r2SCAN+U gives NbV3O8 (Cmmm, No. 65) a calculated minimum direct band gap of 0.29 eV. an estimate of Ce³⁺'s light (r2SCAN+U ΔSCF and a learned potential's force constants) predicts that CaAl2S4 (Fddd) has an estimated Stokes shift of the Ce³⁺ emission of 0.10 eV and an estimated FWHM of each of the two Ce³⁺ emission bands at room temperature of 124 meV. r2SCAN gives a dilute As solute in Ti2NbC3 (Pnma) a solution energy of As on the C site of 1.63 eV, an E_sol(As_C) at the solubility limit of 2.58 eV and a ΔV per As-for-C substitution of 12.6 Å³. r2SCAN gives LaCuOTe(102) (P4/nmm, No. 129) an E_surf of 0.5 J/m². r2SCAN gives ReSi23O48 (P1, No. 1) a bulk modulus K of 34 GPa. r2SCANh gives a neutral O vacancy in LuWO4 (P2/c) (O-rich) a defect formation enthalpy ΔHf of 5.2 eV. r2SCAN gives Ta2Mn3Ge (P63/mmc) a magnetization M of 0.0 Bohr magnetons per atom. r2SCAN+U predicts that MgV4O8 (P-1, No. 2) has an atomic volume of 11 Å3/atom.